First-principles data

orthorhombic perovskite YScO$_{3}$(100) deposited on SiC(110) [F$\bar{4}$3m] by r²SCAN+rVV10 with HSE06 band edges -> valence offset (film less substrate) -2.86 eV, conduction offset (film less substrate) 1.22 eV
Hf/AlN(10$\bar{1}$0) stack by DFT-r2SCAN -> interface energy 0.34 J/m²
a-Sr$_{0.7}$Al$_{0.3}$O$_{0.99}$N$_{0.11}$/Ge interface by r²SCAN with hybrid band edges (remark: a learned potential made the glass; this method failed its lab check) -> electron barrier 1.795 eV, hole barrier 1.622 eV
cubic YH$_{2}$(110) on top of loellingite FeAs$_{2}$(010) by r²SCAN+rVV10 -> shortest distance across 2.53 Å, interface dipole -3.23 eV
tetragonal ZnSnAs$_{2}$(100) deposited on rhombohedral CuGaO$_{2}$(01$\bar{1}$2) by r²SCAN+rVV10 with HSE06 band edges -> valence offset (film less substrate) 1.21 eV, conduction offset (film less substrate) -0.58 eV
chalcopyrite AgAlTe$_{2}$(110) deposited on cubic ZnTe(110) by r²SCAN+rVV10 with dielectric-dependent hybrid r²SCAN band edges (remark: not checked against measurements) -> valence offset (film less substrate) 0.00 eV, conduction offset (film less substrate) -0.01 eV
S substituting for N at the TiN(111)/GaN(10$\bar{1}$0) interface, 3.03×10¹⁴/cm² by DFT-HSE06 (remark: a lone dopant may differ; an idealized interface; the same calculation in r2SCAN failed its lab check on Si and Ge) -> electron barrier 0.27 eV, hole barrier 2.93 eV
Hf/GaAs(110) stack by DFT-r2SCAN -> interface energy -0.41 J/m²